Simulation summary

r²SCAN + transition-state theory with a kT/h prefactor run on C adatom sitting over a second-layer C, with a dangling bond and three Si back-bonds, near the nitrided SiO2 interface on polar 4H-SiC faces, 0.5 Å into the amorphous SiO2 from interface 1, the Si face, (0001), of 4H-SiC against nitrided SiO2, total charge -1, reaction: C-H + H in a bond of the channel → bare C + H2 (remark: one path at one site in one model; the bonds that change differ from those named; a lower spin state wasn't relaxed; the same calculation in HSE06 missed its lab check) finished: log10 of the zero-point-corrected forward rate per second (at 125 °C) = -39.4, log10 of the zero-point-corrected forward rate per second (at 400 °C) = -17.8, log10 of the zero-point-corrected reverse rate per second (at 125 °C) = 1.8, log10 of the zero-point-corrected reverse rate per second (at 400 °C) = 6.6
RPBE + transition-state theory with a kT/h prefactor run on regular In-O bond near the interface of Al2O3 on In-terminated InP(001), 0.5 Å into the amorphous Al2O3 from interface 1, the upper cation-terminated (001) face of InP against Al2O3, total charge 0, reaction: In-O + H2 → In-H + H-O (remark: one path at one site in one model; the bonds that change differ from those named; may include a change elsewhere in the stack; not checked against measurements) finished: log10 of the zero-point-corrected forward rate per second (at 125 °C) = 10.6, log10 of the zero-point-corrected forward rate per second (at 400 °C) = 11.7
HSE06 + transition-state theory with a kT/h prefactor run on N vacancy near the interface of SiO2 on the polar faces of Al0.25Ga0.75N, 3.9 Å into the Al0.25Ga0.75N from interface 1, the metal face, (0001), of Al0.25Ga0.75N against SiO2, total charge +2, reaction: H in the N vacancy → the vacancy + H on a nearby anion (remark: one path at one site in one model; not checked against measurements) finished: log10 of the zero-point-corrected forward rate per second (at 125 °C) = -13.8, log10 of the zero-point-corrected forward rate per second (at 400 °C) = -2.7
r²SCAN+rVV10 + transition-state theory with a kT/h prefactor run on unsaturated bond on a Si atom bonded to three O atoms, close to the interface of SiO2 on Si0.5Ge0.5(001) strained to match Si, 3.6 Å into the amorphous SiO2 from interface 2, total charge 0, reaction: Si-F + H2O → Si-OH + HF (remark: one path at one site in one model; not checked against measurements) finished: log10 of the zero-point-corrected forward rate per second (at 125 °C) = -1.1, log10 of the zero-point-corrected forward rate per second (at 400 °C) = 4.9